First-principles data

formula & case & method & remark & log₁₀ of the forward rate constant k_f (s⁻¹) at 200 °C & log₁₀ of the forward rate constant k_f (s⁻¹) at 300 °C & log₁₀ of the forward rate constant k_f (s⁻¹) at 400 °C \\
\hline
CH3OH* → CH3O* + H* on Rh(211) precovered with 9.4 CO/nm² & 1.07 nm² cell & harmonic transition-state theory on RPBE//rev-vdW-DF2 & the layer rearranges into a higher form than its reference, and a lower one may exist; the reactant is unbound in this method, so this means little & 3.4 & 4.9 & 6.0 \\
the reaction SiH3N(C(CH3)(NCH(CH3)2))(CH(CH3)2)* → SiH2N(C(CH3)(NCH(CH3)2))(CH(CH3)2)* + H* on Ni/Si-terminated NiSi(111) & - & harmonic transition-state theory on optB88-vdW//rev-vdW-DF2 & the same calculation in rev-vdW-DF2 missed its lab check on barriers; a lower, chelated state may have been missed & 9.6 & 10.1 & 10.5 \\
reaction Ru(hfac)2(CO)2* → Ru(CF3C(O)CC(CF3)O)(hfac)(CO)2* + H* on Ru(0001) precovered with 13.2 Al per nm² & 1.59 nm² cell, hfac: hexafluoroacetylacetonate & harmonic transition-state theory on optB88-vdW//rev-vdW-DF2 & the same calculation in rev-vdW-DF2 missed its lab check on clean surfaces' barriers; the surface itself rearranges; an adsorbed state may be short-lived; the barrier may be too high, as the path starts above the reactants' lowest state; the layer rearranges into a higher form than its reference, and a lower one may exist; the search may have missed a lower arrangement of the layer; may be too fast, as any rise to the separated fragments isn't counted & -2.7 & 0.0 & 1.9 \\
elementary step MoO2F2* → MoOF2* + O* on Si-covered Mo(110) with 10.7 preadsorbed Si atoms per nm² & 1.12 nm² cell & harmonic transition-state theory on RPBE//rev-vdW-DF2 & the surface itself rearranges; an adsorbed state may be short-lived; the barrier may be too high, as the path starts above the reactants' lowest state; may be too fast, as any rise to the separated fragments isn't counted & 1.3 & 3.4 & 4.8 \\